Computed values

the PtTe2 (0001) [P-3m1]/MoSe2 (0001) [P6_3/mmc] contact was studied in r2SCAN+rVV10 with HSE06 band edges (remark: this method failed a lab check: a barrier's change between two metals on one substrate), where its n-SBH equals 0.53 eV and its p-SBH equals 0.87 eV. Within r2SCAN+rVV10, a PrMg (110) [Pm-3m]/P (010) [Cmce] junction is found to have a minimum atom–atom distance between film and substrate of 2.69 angstrom and an interface dipole Δ of -1.03 eV. Within r2SCAN+rVV10, a Ni3Ge (110) [Pm-3m]/ZnSe (110) [F-43m] junction is found to have a minimum atom–atom distance between film and substrate of 2.27 angstrom and an interface dipole Δ of -0.23 eV. Within r2SCAN+rVV10, a LaCu2 (0001) [P6/mmm]/Li3N (10-10) [P6/mmm] junction is found to have a minimum atom–atom distance between film and substrate of 1.91 angstrom and an interface dipole Δ of 1.95 eV. Within r2SCAN with hybrid band edges, an a-In2O3 gate dielectric on single-layer MoS2 (remark: a learned potential made the glass; this method failed its lab check) is found to have a CBM of In2O3 relative to MoS2 of -0.743 eV and a VBM of MoS2 relative to In2O3 of 1.008 eV. Os (0001)/single-layer BiOI was studied in r2SCAN+rVV10 with HSE06 band edges (remark: this method failed a lab check: a barrier's change between two contacts, against spectra), where its p-SBH equals 2.563 eV. Within hybrid DFT (HSE06), Ni in place of Ti at the interface of TiSi(111) on Si(001) (1.12×10¹⁴ per cm²) (remark: another sort of site lies lower; an idealized interface; the same calculation in r2SCAN failed its lab check) is found to have an energy on the substitutional site in the first atomic layer of Si relative to the main interface site of -0.66 eV, an energy difference ΔE (Ti site in the 2nd TiSi atomic plane minus main interfacial site) of 0.00 eV and a relative energy (Ti site in bulk-like TiSi vs. main interface site) of 1.01 eV. Within r2SCAN+rVV10, the Pt (001)/BAs (110) interface (remark: this method failed its lab check) is found to have an ideal work of separation of 3.51 J m-2, an adhesion work (no more than twice the surface energy of the metal) of 3.51 J m-2 and a wetting angle θ of 66 deg. Within r2SCAN with HSE06 band edges, Ni3Ge on top of c-BN (001) (remark: this method failed its lab check) is found to have an n-SBH of 3.59 eV and a p-SBH of 2.19 eV. Within r2SCAN+rVV10 with HSE06 band edges, the GaN (10-10) [P6_3mc]/Sb2TeSe2 (0001) [R3m] heterojunction is found to have a VBM of GaN relative to Sb2TeSe2 of -1.15 eV and a CBM of GaN relative to Sb2TeSe2 of 1.55 eV. Ir2Si on top of Si (001), with Ag segregation was studied in r2SCAN with HSE06 band edges (remark: this method failed its lab check), where its n-SBH equals 0.72 eV and its p-SBH equals 0.40 eV. Within r2SCAN with HSE06 band edges, Ta5Si3 on Si(001), with segregated S (remark: this method failed its lab check) is found to have an n-SBH of 0.50 eV and a p-SBH of 0.62 eV. the CuAl2 (110) [I4/mcm]/InAs (110) [F-43m] contact was studied in r2SCAN+rVV10 with HSE06 band edges (remark: this method failed a lab check: a barrier's change between two metals on one substrate), where its n-SBH equals -0.54 eV and its p-SBH equals 0.83 eV. Within r2SCAN+rVV10, a TaC (100) [Fm-3m]/AlGaN2 (010) [Pmc2_1] [wurtzite (10-10)] junction is found to have a minimum atom–atom distance between film and substrate of 2.15 angstrom and an interface dipole Δ of -0.82 eV. Within DFT (r2SCAN), Hf5Sn3 on top of Cd2SeTe (001) is found to have an energy per unit interface area of 0.01 J m-2. Within r2SCAN+rVV10 with HSE06 band edges, the SiC2N4 (110) [Pn-3m]/GaN (110) [F-43m] heterojunction is found to have a VBM of SiC2N4 relative to GaN of -1.57 eV and a CBM of SiC2N4 relative to GaN of 0.99 eV.